| Formula | Symmetry | Case | Functional | Remark | Result |
|---|---|---|---|---|---|
| Co7Ag | P-6m2, No. 187 | +1.2% uniaxial strain along [11-20] | PBEsol | - | atomic volume 11.2 A^3/atom |
| Ti2P2O9 | P2_1/c, No. 14 | -0.8% uniaxial strain along [010] | LDA | doubtful | conduction-band effective mass 4.46 mₑ |
| C7H4Br2O | P2_1/m, No. 11 | +3% biaxial strain in the (010) plane | LDA | - | conduction-band effective mass 4.31 mₑ |
| Ru5CoNi2 | I4/mmm | at 8 GPa | PET-OMat-S (machine-learned potential) | - | atomic volume 12.4 A^3/atom |
| V3PtN | Pm-3m | - | WC | - | electronic density of states near the Fermi level (within about 0.2 eV) 0.913 states/eV per atom |
| Ba3Mg3In2Ga | P-62m, No. 189 | +3% biaxial strain in the (11-20) plane, other dimensions held | r²SCAN+SOC | - | electronic density of states near the Fermi level (within about 0.2 eV) 0.909 states/eV per atom; elastic strain energy 10.89 meV per atom; mean in-plane stress σ∥ (positive = tensile) 1.685 GPa |
| Cr2PdB2 | Immm | - | RPA@r²SCAN | not the ground state; doubtful | formation energy -0.15 eV per atom |
| Ba2IrCuZn4 | Amm2, No. 38 | - | PET-MAD-S 1.6 (machine-learned potential) | - | formation energy -0.26 eV per atom |
| TeSO4 | C2/c, No. 15 | at 2 GPa | rev-vdW-DF2 | - | atomic volume 16.4 A^3/atom |
| Y6SiC2I6 | C2/m, No. 12 | - | vdW-DF-C09 | - | computed electronic band gap 0.30 eV |
| Ga2Sb4N3P3 | P3m1, No. 156 | - | TASK | - | electronic density of states near the Fermi level (within about 0.4 eV) 0.345 states/eV per atom |
| KAg3CdC6N6 | P312, No. 149 | - | HLE16 | - | conduction-band effective mass 1.31 mₑ |
| Fe2InSi | P4/mmm, No. 123 | spins ferromagnetic | r2SCAN | doubtful: it relaxed to a cell whose proportions differ from the given one's by over 8% | atomic volume 13.7 A^3/atom |
| CrRhPtPd | P4mm | +1.5% biaxial strain in the (100) plane | MACE-MPA-0 (machine-learned potential) | - | elastic strain energy 8.513 meV per atom; mean in-plane stress σ∥ (positive = tensile) 6.169 GPa |
| Ba2In2O5 | Ima2 | - | mTASK | - | conduction-band effective mass 0.30 mₑ |
| TiZr2SSe5 | P3m1, No. 156 | on the lattice of TiPt2SSe5 | rev-vdW-DF2 | - | computed electronic band gap 0.00 eV |